First-principles data

r2SCAN+SOC predicts that trigonal hafnium tungsten molybdenum carbide Hf$_{2}$W$_{10}$Mo$_{9}$C$_{21}$ (space group No. 143) (middle pair) has an electronic density of states near the Fermi level (within about 0.4 eV) of 0.297 states/eV per atom.

BEEF-vdW predicts that a zirconium-on-copper substitution in orthorhombic SrCuO$_{2}$ (1 in 8) (remark: doubtful: it includes the strain energy of another functional's geometry) has a substitution energy of -5.2 eV.